First-principles data

B2GP-PLYP-D3(BJ)//ωB97X-D3(BJ) run on gas-phase dissociation i-C3F7OCH3 → CH3OC(CF3)2 + F, parent molecule: heptafluoroisopropyl methyl ether (remark: not checked against measurements) finished: bond dissociation energy D_0 = 4.63 eV
PBE0-D3(BJ) run on gaseous B(iPr)Cl2 finished: permanent electric dipole moment = 1.52 D, HOMO energy level = -8.62 eV, theoretical energy difference between the LUMO and the HOMO = 7.35 eV, ZPE = 263.8 kJ/mol, standard-state entropy at 298 K = 372 J/(mol K), calculated harmonic wavenumber of the strongest IR absorption band = 916 cm⁻¹
ωB97M-V without VV10//ωB97X-D3(BJ) run on gaseous Pb(OH)4, name: tetrahydroxolead (remark: not checked against measurements) finished: static isotropic electronic polarizability α_iso = 9.22 Å3
HSE06 run on Si2=N• dangling bond near the Si₂N₂O/Si(001) interface, 4.6 Å into the amorphous Si2N2O from interface 1, total charge 0, reaction: N-H → bare N + H on a nearby anion (remark: one path at one site in one model; not checked against measurements) finished: forward activation energy = 2.79 eV, barrier height for the reverse reaction = 0.82 eV, energy of reaction (final minus initial state) = 1.98 eV
rev-vdW-DF2 run on surface reaction H₂O(ads) + Cl(ads) → HCl(ads) + OH(ads) on the Si-terminated (011) surface of MnP-type RhSi (lattice parameters b < a < c) (remark: this method missed its lab check; a lower minimum lies just before the saddle; the top lies below the separated reactants or products) finished: E_act vs. separately adsorbed reactants = 0.42 eV
HSE06 on r2SCAN geometries run on glassy InGaZnO₄, Ga atom (bonded to 5 O; 3.92 Å from the defect) at an O vacancy (charge 0; the missing O was bonded to 1 Ga and 2 Zn; nearest metals Ga at 1.5 Å, Zn at 1.5 Å, Zn at 2.2 Å, Ga at 3.2 Å and Ga at 3.6 Å) (remark: such values missed their lab check; a learned potential made the glass) finished: C_Q (e²qQ/h) of ⁷¹Ga = 21.6 MHz
TASK on r2SCAN geometries run on F-43m InAs host with zinc incorporated at 3.12% of the indium lattice positions (5.6×10²⁰ cm⁻³), non-SOC calculation, ordered array of charge-neutral dopants, undoped r2SCAN+rVV10 cell parameters (remark: not checked against measurements) finished: hole Fermi energy measured down from the top of the valence band = 0.184 eV, E_C − E_F = 0.860 eV
r2SCAN+rVV10 run on ZnEt2 adsorbed on bare bixbyite In2O3(111), intact molecule, surface coverage 0.56 nm^-2 (remark: at best metastable, as a reacted form is lower in r2SCAN+rVV10) finished: slab deformation energy = 0.12 eV, adsorbate strain energy (distortion/interaction analysis) = 0.37 eV, E_int between the deformed adsorbate and surface = -1.95 eV, adsorption energy contribution from nonlocal vdW correlation = -0.55 eV